First-principles data

Q: What does r2SCAN meta-GGA give for ordered Ti₃Te₀.₅S₀.₅ (C2/m, No. 12) (2/2 superlattice)?
A: The near-Fermi-level density of states (DOS, window half-width ≈ 0.4 eV) is 0.819 states/eV per atom.

Task: estimate the BEEF-vdW result for ordered Y₃Hf₀.₅Ti₀.₅O (P4/mmm, No. 123) (1/1 superlattice).
Answer: near-Fermi-level density of states (DOS, window half-width ≈ 0.4 eV) 1.171 states/eV per atom

Q: What does r2SCAN meta-GGA give for TaWRh₄Ni₂ (Cm, No. 8) (2/2 superlattice)?
A: The near-Fermi-level density of states (DOS, window half-width ≈ 0.4 eV) is 0.627 states/eV per atom.

Q: What does DFT (PBEsol) give for La₂AuZnGe₂ (P6̄m2, No. 187)?
A: The near-Fermi-level density of states (DOS, window half-width ≈ 0.4 eV) is 0.663 states/eV per atom.

Q: What does LAK give for ZrTa₂NiSi₄ (Pm, No. 6)?
A: The near-Fermi-level density of states (DOS, window half-width ≈ 0.4 eV) is 0.323 states/eV per atom.

Task: estimate the DFT (PBEsol) result for TaNiP (Pnma, No. 62).
Answer: near-Fermi-level density of states (DOS, window half-width ≈ 0.4 eV) 0.353 states/eV per atom

Task: estimate the rVV10+SOC result for YbPdPtPb (P4/mmm) (2 + 2 superlattice).
Answer: near-Fermi-level density of states (DOS, window half-width ≈ 0.4 eV) 2.863 states/eV per atom

Task: estimate the optB88-vdW result for Zn2VSe4 (I-4).
Answer: near-Fermi-level density of states (DOS, window half-width ≈ 0.4 eV) 0.312 states/eV per atom, spin polarisation in the vicinity of the Fermi level 98.55 % and maximum local spin moment 1.222 μB

Task: estimate the DFT (PBEsol) result for WCo₅ (Cmmm, No. 65).
Answer: near-Fermi-level density of states (DOS, window half-width ≈ 0.4 eV) 1.268 states/eV per atom and spin polarisation in the vicinity of the Fermi level -21.55 %

Task: estimate the DFT-LDA result for ordered Ba₀.₅Ca₀.₅Pt₂BiSb (Pm, No. 6) (1/1 superlattice).
Answer: near-Fermi-level density of states (DOS, window half-width ≈ 0.4 eV) 0.500 states/eV per atom

Task: estimate the r2SCAN+SOC result for YSi3 (Cmcm).
Answer: near-Fermi-level density of states (DOS, window half-width ≈ 0.4 eV) 0.321 states/eV per atom

Task: estimate the r2SCAN meta-GGA result for BaPdRuSiGe (C222) (1 + 1 superlattice).
Answer: near-Fermi-level density of states (DOS, window half-width ≈ 0.4 eV) 0.343 states/eV per atom